At the B3LYP-D4/C-PCM with no outer waters level, aqueous [Ga(CH5N)(H2O)5]³⁺ (octahedral, singlet, ligand bound by 1 amine N; ligand, in any protonation state: methylamine) shows a bond length from Ga to the ligand's amine N of 2.013 Å, a shortest bond length from Ga to water of 2.009 Å and a longest bond length from Ga to water of 2.032 Å.